| compound | symmetry | case | method | result |
|---|---|---|---|---|
| Ga2AlN3 | Cmc21 | - | a learned potential, harmonic, on a structure that the potential relaxed and DFT didn't | MLIP-predicted lowest ω_opt(Γ) (< 0 if imaginary) 162 cm⁻¹; ω_max(Γ) (MLIP, no LO-TO splitting) 730 cm⁻¹; lowest phonon frequency at cell-doubling wavevectors from a machine-learning potential (negative if imaginary) 123 cm⁻¹; largest imaginary phonon frequency from a machine-learning potential (given as negative, 0 if none) 0 cm⁻¹; MLIP maximum phonon frequency 861 cm⁻¹; mean phonon frequency ⟨ω⟩ (MLIP) 466 cm⁻¹ |
| Ga2SnO4 | Ama2 | - | a learned potential, harmonic, on a structure that the potential relaxed and DFT didn't | MLIP-predicted lowest ω_opt(Γ) (< 0 if imaginary) 48 cm⁻¹; ω_max(Γ) (MLIP, no LO-TO splitting) 817 cm⁻¹; lowest phonon frequency at cell-doubling wavevectors from a machine-learning potential (negative if imaginary) 36 cm⁻¹; largest imaginary phonon frequency from a machine-learning potential (given as negative, 0 if none) 0 cm⁻¹; MLIP maximum phonon frequency 841 cm⁻¹; mean phonon frequency ⟨ω⟩ (MLIP) 352 cm⁻¹ |
| L12 ScPt3 | Pm-3m | - | a learned potential, harmonic, on a structure that the potential relaxed and DFT didn't | MLIP-predicted lowest ω_opt(Γ) (< 0 if imaginary) 129 cm⁻¹; ω_max(Γ) (MLIP, no LO-TO splitting) 245 cm⁻¹; lowest phonon frequency at cell-doubling wavevectors from a machine-learning potential (negative if imaginary) 93 cm⁻¹; largest imaginary phonon frequency from a machine-learning potential (given as negative, 0 if none) 0 cm⁻¹; MLIP maximum phonon frequency 276 cm⁻¹; mean phonon frequency ⟨ω⟩ (MLIP) 155 cm⁻¹ |
| Zr3TiO8 | I-42m | - | a learned potential, harmonic, on a structure that the potential relaxed and DFT didn't | MLIP-predicted lowest ω_opt(Γ) (< 0 if imaginary) 113 cm⁻¹; ω_max(Γ) (MLIP, no LO-TO splitting) 754 cm⁻¹; lowest phonon frequency at cell-doubling wavevectors from a machine-learning potential (negative if imaginary) -18 cm⁻¹; largest imaginary phonon frequency from a machine-learning potential (given as negative, 0 if none) -33 cm⁻¹; MLIP maximum phonon frequency 914 cm⁻¹ |
| In₂₄Sc₇SbS₄₈ | R3 | element: Sb | a learned potential, harmonic, on a structure that the potential relaxed and DFT didn't | MLIP-predicted lowest ω_opt(Γ) (< 0 if imaginary) 50 cm⁻¹; ω_max(Γ) (MLIP, no LO-TO splitting) 373 cm⁻¹; lowest phonon frequency at cell-doubling wavevectors from a machine-learning potential (negative if imaginary) 40 cm⁻¹; largest imaginary phonon frequency from a machine-learning potential (given as negative, 0 if none) 0 cm⁻¹; MLIP maximum phonon frequency 389 cm⁻¹; mean phonon frequency ⟨ω⟩ (MLIP) 201 cm⁻¹ |
| MoCa₃O₆ | P2₁/c | - | a learned potential, harmonic, on a structure that the potential relaxed and DFT didn't | MLIP-predicted lowest ω_opt(Γ) (< 0 if imaginary) 87 cm⁻¹; ω_max(Γ) (MLIP, no LO-TO splitting) 790 cm⁻¹; lowest phonon frequency at cell-doubling wavevectors from a machine-learning potential (negative if imaginary) 62 cm⁻¹; largest imaginary phonon frequency from a machine-learning potential (given as negative, 0 if none) 0 cm⁻¹; MLIP maximum phonon frequency 796 cm⁻¹; mean phonon frequency ⟨ω⟩ (MLIP) 341 cm⁻¹ |
| tetracalcium trialuminate (Ca₄Al₆O₁₃) | I-43m | - | a learned potential, harmonic, on a structure that the potential relaxed and DFT didn't | MLIP-predicted lowest ω_opt(Γ) (< 0 if imaginary) 65 cm⁻¹; ω_max(Γ) (MLIP, no LO-TO splitting) 881 cm⁻¹; lowest phonon frequency at cell-doubling wavevectors from a machine-learning potential (negative if imaginary) 77 cm⁻¹; largest imaginary phonon frequency from a machine-learning potential (given as negative, 0 if none) 0 cm⁻¹; MLIP maximum phonon frequency 924 cm⁻¹; mean phonon frequency ⟨ω⟩ (MLIP) 437 cm⁻¹ |